sinoite (Si₂N₂O), C atom occupying a N lattice site, net spin 1 μB at charge 0 and 0 μB at charge -1
functional: DD-r2SCAN
remark: such values missed their lab check
photon energy of vertical emission on electron capture at charge 0, if radiative: 3.38 eV
vertical absorption energy for exciting an electron from the defect at charge -1 to the conduction band: 5.41 eV
vertical emission energy for radiative hole capture at charge state -1: 2.64 eV
vertical photoionisation energy for hole release from charge state 0: 4.66 eV

gaseous Hf(NEtMe)3, name: tris(ethylmethylamido)hafnium
functional: binary-encounter-Bethe (BEB) theory on G0W0 levels//ωB97X-D3(BJ)
remark: not checked against measurements
total electron-impact ionization cross section Q_ion(50 eV): 39.6 Å²
total electron-impact ionization cross section Q_ion(70 eV): 41.3 Å²
total electron-impact ionization cross section Q_ion(100 eV): 39.8 Å²
total electron-impact ionization cross section Q_ion(200 eV): 31.1 Å²
total electron-impact ionization cross section Q_ion(500 eV): 18.1 Å²
total electron-impact ionization cross section Q_ion(1000 eV): 10.9 Å²

atomic H on Al-terminated RuAl(100) with 20.5 H per nm² preadsorbed, 1.07 nm² cell
functional: r2SCAN+rVV10//rev-vdW-DF2
remark: the same calculation in rev-vdW-DF2 missed its lab check on clean surfaces
formation energy referenced to gas-phase H₂: 0.03 eV
shift in adsorption energy vs. the clean surface (positive if weaker): 0.13 eV

amorphous In-Zn-O with In:Zn = 1:1, O atom (bonded to 4 In; 2.93 Å from the defect) at interstitial H (charge -1; as H on metal; nearest metals In at 1.8 Å, In at 2.7 Å, Zn at 2.9 Å, In at 2.9 Å and Zn at 3.5 Å)
functional: HSE06 on r2SCAN geometries
remark: such values missed their lab check; a learned potential made the glass; the structure isn't a minimum in HSE06; usually not the lowest form at this charge
nuclear quadrupole coupling constant C_Q of ¹⁷O: 1.95 MHz

third transition state in the aqueous cleavage of the Si-O bond of Si(OH)3-OH by water, 4 further explicit waters, in pure water, associative path; at this point: Si-O breaks
functional: B3LYP-D4/C-PCM
interatomic distance r(Si-O) for the bond to the departing group: 2.247 angstrom
absolute value of the imaginary frequency: 146 cm⁻¹

reaction H2* → 2 H* on Al-terminated θ-CuAl2(001) precovered with 7.5 I per nm², 1.46 nm² cell
functional: optB88-vdW//rev-vdW-DF2
remark: not checked against measurements; the surface itself rearranges; may include a further rebuilding of the surface
ΔE of reaction with adsorbates at infinite separation: 0.31 eV

cubic In₂O₃, Sc atom occupying an In lattice site, C2-symmetric In site, charge +2
functional: HSE06 (partly with r2SCAN force constants) + T-matrix
remark: not checked against measurements; the defect's scattering is probably a little low; a charged defect's resonance can depend on the cell's size
frequency of the lowest phonon-scattering resonance, sharp or broad, determined from scattering phase shifts: 4.6 THz

gaseous ZrMeCl3, name: trichloro(methyl)zirconium
functional: binary-encounter-Bethe (BEB) theory on G0W0 levels//ωB97X-D3(BJ)
remark: not checked against measurements
total electron-impact ionization cross section Q_ion(12 eV): 0.145 Å²
total electron-impact ionization cross section Q_ion(15 eV): 2.38 Å²
total electron-impact ionization cross section Q_ion(20 eV): 6.88 Å²
total electron-impact ionization cross section Q_ion(30 eV): 12.6 Å²
total electron-impact ionization cross section Q_ion(50 eV): 16.9 Å²
total electron-impact ionization cross section Q_ion(70 eV): 17.6 Å²

AlAs, interstitial F, charge -1, no free-carrier scattering, 1e20 defects/cm³
functional: r2SCAN + T-matrix and Boltzmann transport
remark: this method missed its lab check on dopants that give free carriers; the defect's scattering is probably a little low
average phonon-defect scattering rate at 0.5 THz: 0.017 ns⁻¹
average phonon-defect scattering rate at 1 THz: 0.30 ns⁻¹
average phonon-defect scattering rate at 1.5 THz: 1.9 ns⁻¹
average phonon-defect scattering rate at 2 THz: 11 ns⁻¹
average phonon-defect scattering rate at 3 THz: 59 ns⁻¹
average phonon-defect scattering rate at 4 THz: 52 ns⁻¹

added carbon atom in amorphous Ru₃₇Ta₃₇N₂₆, in one cell, at the most stable site, with nearby atoms Ru 2.08, Ta 2.08, Ru 2.10, Ru 2.11, Ta 2.24, Ta 2.28 Å away, without zero-point energy
functional: RPBE on rescaled r2SCAN geometries
remark: not checked against measurements; a cell of the glass isn't fully settled; a learned potential made the glass
ΔE_sol per atom at the most stable site, referenced to diamond: -0.49 eV

m-Hf₀.₅Zr₀.₅O₂ (1̄11) slab in vacuum (P21/c, 6 cation layers), Hf and Zr in alternate planes, with 2 H2O taken up on each face, doped with 1 Ge for Hf per 44 Å² cell, dopants in the second cation layer at the face with the higher vacuum level before doping
functional: r2SCAN on r2SCAN+rVV10 geometries
remark: the same calculation in r2SCAN+rVV10 missed its lab check
segregation energy of Ge from the film's middle, negative if favorable: -0.132 eV per Ge

Ir interstitial in a-SiBCN with 8% H, charge 0, mean over cells
functional: r2SCAN
remark: the glass is a bond-switching model; charge or spin leaves the guest in some cells; an electronic state is unsure
Bader net charge q_B of Ir at the top of the migration barrier: 0.16 e
net spin moment at the transition state of migration: 1.7 μB
Ir nearest-neighbor distance at the top of the migration barrier: 2.10 angstrom
strain energy of the glass at the transition state of migration: 0.38 eV

SiCl2 adsorbed on Si-terminated Mo3Si(110) precovered with 4.4 Cl per nm², 1.35 nm² cell
functional: rev-vdW-DF2
remark: this method missed its lab check on clean surfaces
binding energy to the surface (negative if bound): -2.54 eV
shift in adsorption energy vs. the clean surface (positive if weaker): -0.16 eV

aqueous Al(OH)₂(H₂O)-PH₂ + HF reaction (Al–P cleavage, AlP cluster model), 3 further explicit waters, etchant at 1 mol/L, an alternative to the lowest path found, direct path with no adduct
functional: ωB97M-V/SMD//B3LYP-D4
remark: this method missed its lab check; the metal has fewer neighbors than in many solids, so may react far more easily than its film; the metal may hold too few waters; ωB97M-V's barriers on metals are below measured ones
Gibbs free energy barrier at 25 °C (largest rise from the reactants or any preceding minimum): 45.1 kJ/mol

zero-bias junction of FE Hf₀.₅Zr₀.₅O₂(001) (Pca2_1) with Ta-terminated TaN(111) on both sides, 8 cation planes thick, ordered alloy, rock-salt TaN strained to fit the film, abrupt single-domain model, polarization counted from cubic fluorite, with 1/2 O removed and 1/2 N added for each outermost cation at its top interface, polarized toward the top interface
functional: spin-polarized r2SCAN+rVV10 on geometries relaxed without spin
remark: the same calculation in HSE06 missed its lab check; an electrode reconstructed; a band edge is near the Fermi level in r2SCAN+rVV10, so carriers may spill into the film; electrons in the film probably pin an interface's barrier
electron Schottky barrier height with polarization pointing away from the interface: 0.91 eV
electron SBH at the interface on the head side of the polarization vector: 0.18 eV
hole barrier Φ_h at the interface with negative bound polarization charge: 3.68 eV
hole Schottky barrier height with polarization pointing toward the interface: 4.41 eV

amorphous In-Ga-Zn oxide (In:Ga:Zn = 1:3:6), O atom (bonded to 1 Ga and 3 Zn at 1.84 to 2.35 Å), defect-free, quenched sample 5
functional: r2SCAN
remark: such values missed their lab check; a learned potential made the glass; the sign means little, as η is near 1
nuclear quadrupole coupling constant C_Q of ¹⁷O: -2.63 MHz
EFG tensor asymmetry: 0.96

gaseous CFClBr2, name: dibromochlorofluoromethane
functional: binary-encounter-Bethe (BEB) theory on G0W0 levels//ωB97X-D3(BJ)
remark: this method missed its lab check
σ_max (total electron-impact ionization): 13.9 Å²

gas-phase proton-transfer reaction Pt(NH₂)₂F₄ + NH₃ → Pt(NH₂)₃F₃ + HF
functional: r2SCAN-D4//ωB97X-D3(BJ)
remark: the same calculation in ωB97M-V missed its lab check on activation energies; spin-contaminated; a species has a lower, rearranged form; part of the path wasn't followed, so the barrier may be higher
enthalpy barrier at 298 K with respect to the free reactants on the singlet potential energy surface: 44.0 kJ/mol

S adsorbed on clean Rh(111), coverage 8.0 nm⁻², 0.75 nm² cell
functional: r2SCAN+rVV10
remark: from a provisional projection; r2SCAN+rVV10's magnetism here may be an artefact
mean sulfur–rhodium ICOHP for added sulfur bound to 3 rhodium atoms in a face-centered cubic hollow site: -3.20 eV
mean ICOBI per S–Rh bond for S adsorbed in an fcc hollow and coordinated to 3 Rh: 0.53

β-phase Si₃N₄ (0001) surface functionalized with NH₂ at 6.0 groups/nm² and NH at 6.0 groups/nm², etch step (*N)SiF3 + HCl(g) + NH3(g) → *NH + NH3(g) + SiClF3(g) (HCl breaking the last Si-N back bond, with NH3 as the proton's relay; once the site has reacted with 2 HF), 1.50 nm² cell
functional: HSE06-D3(BJ)//r2SCAN+rVV10 with a CCSD(T) cluster correction
remark: r2SCAN+rVV10 missed its lab check on barriers; a higher saddle may lie on the way; a proton is already shared or passed in the adsorbed state
activation energy from the adsorbed state: 1.36 eV
overall reaction barrier, taken as the greatest climb from any state to a later one on the energy profile including desorption: 1.36 eV

N₂ on the (111) surface of iridium precovered with 7.8 CO species per nm², 1.03 nm² cell
functional: rev-vdW-DF2
remark: this method missed its lab check on clean surfaces
binding energy to the surface (negative if bound): -0.20 eV
shift in adsorption energy vs. the clean surface (positive if weaker): 0.42 eV

Ti-doped ZnO (P63mc, 6.25% of Zn sites substituted, 2.6×10²¹ cm⁻³), periodic array of neutral dopants, at the undoped r2SCAN lattice, site symmetry m, no spin-orbit coupling
functional: TASK on r2SCAN geometries
remark: not checked against measurements; another form is close in energy, and other methods may prefer it
total magnetic moment per dopant: 1.09 μB
local spin moment m_Ti: 1.03 μB
contribution of Ti's neighbours to the magnetic moment: -0.12 μB

Ti(CH₃)Cl₃* fragmentation step giving TiCl₃* + CH₃* on a Ti₅Si₃(0001) slab with an Si/Ti mixed termination
functional: r2SCAN+rVV10//rev-vdW-DF2
remark: the same calculation in rev-vdW-DF2 missed its lab check; a stray imaginary mode, so a lower structure may lie near; run without spin, with rev-vdW-DF2's change with spin added; the program warned about an electronic state; it probably has a faster way to split
E_TS relative to the gas-phase reactant: -2.74 eV

aqueous-phase oxidation of Zn(OH)(H₂O)₂-SH (a model cluster for ZnS) with H₂O₂ at the Zn-S bond, 3 further explicit waters, etchant at 1 mol/L, multistep oxidation
functional: ωB97M-V/C-PCM//B3LYP-D4
remark: this method missed its lab check; probably too high, as this functional overestimates saddles with a long O-O bond; includes the metal's uptake of water; the metal may hold too few waters
Gibbs energy of the second transition state relative to the separated reactants (Zn-O forms, S-O forms, Zn-S breaks, O-O breaks and H transfer, 25 °C): 112.8 kJ/mol